{"formula": "ordered Mg₀.₅Cd₀.₅Cu", "sg": "I4/mmm, #139", "case": "on the lattice of MgAgCu2", "xc": "TPSS", "computed E_gap [eV]": 0.0}
{"formula": "HfCuGa", "sg": "P6̄m2, #187", "xc": "SCAN+rVV10", "computed E_gap [eV]": 0.0}
{"formula": "ZrAuIn", "sg": "P6₃mc, #186", "xc": "rSCAN", "computed E_gap [eV]": 0.0}
{"formula": "Ta₂AuZn", "sg": "P4/mmm, #123", "xc": "PBEsol", "computed E_gap [eV]": 0.0}
{"formula": "BaCa₂P₂", "sg": "P3̄m1, #164", "case": "+1.5% uniaxial strain along [11-20]", "xc": "HSE06", "computed E_gap [eV]": 2.1}
{"formula": "GdGa3O6", "sg": "R3", "xc": "HSE06", "computed E_gap [eV]": 4.5}
{"formula": "CdBr₃", "sg": "C2, #5", "xc": "DSH", "computed E_gap [eV]": 4.8}
{"formula": "BaIr₂B₂", "sg": "Fddd, #70", "xc": "HSE06", "computed E_gap [eV]": 0.0}
{"formula": "ordered In₀.₂Ga₀.₈P", "sg": "Imm2, #44", "xc": "HSE06", "computed E_gap [eV]": 2.2}
{"formula": "MnRu2Sn", "sg": "Fm-3m", "xc": "r2SCAN", "remark": "not the ground state", "computed E_gap [eV]": 0.0}
{"formula": "ScBiO₃", "sg": "R3̄, #148", "case": "at 2 GPa", "xc": "LDA", "computed E_gap [eV]": 2.3}
{"formula": "HfZrSnS6", "sg": "P312", "xc": "LDA", "computed E_gap [eV]": 0.3}
{"formula": "HfTa2W3", "sg": "P-3m1", "xc": "PBEsol", "computed E_gap [eV]": 0.0}
{"formula": "Li4AgCl5", "sg": "R3m", "case": "+2% uniaxial strain along [1-100]", "xc": "HSE12s", "computed E_gap [eV]": 4.4}
{"formula": "Na₂RuO₂Cl₄", "sg": "I4/mmm, #139", "xc": "HSE06", "computed E_gap [eV]": 3.2}
{"formula": "ScCu₅S", "sg": "P4/mmm, #123", "case": "on the lattice of ScPd5S", "xc": "HSE06", "computed E_gap [eV]": 0.0}
{"formula": "Pd₅Zn₂Cu", "sg": "I4/mmm, #139", "xc": "HSE06", "computed E_gap [eV]": 0.0}
{"formula": "YPdSi₂", "sg": "R3̄m, #166", "xc": "HSE06", "computed E_gap [eV]": 0.0}
{"formula": "Rb₂HOBr", "sg": "P2₁/m, #11", "xc": "HSEsol", "computed E_gap [eV]": 4.9}
{"formula": "InScMo₂O₈", "sg": "P3̄m1, #164", "case": "on the lattice of InAlMo2O8", "xc": "PBEsol", "computed E_gap [eV]": 2.1}
{"formula": "PbBi₂TiO₆", "sg": "R3, #146", "case": "on the lattice of PbBi2ZrO6", "xc": "HSE06", "computed E_gap [eV]": 3.3}
{"formula": "pyrophyllite dehydroxylate (Al₂Si₄O₁₁)", "case": "+1.5% uniaxial strain along [010], other dimensions held", "xc": "HSE06+D3(BJ)", "computed E_gap [eV]": 6.1}
{"formula": "chalcopyrite ZnSiN₂", "xc": "r2SCAN0", "computed E_gap [eV]": 5.7}
{"formula": "ordered AlSb₀.₅As₀.₅", "sg": "P4̄m2, #115", "case": "2 + 2 superlattice", "xc": "HSE06", "computed E_gap [eV]": 1.8}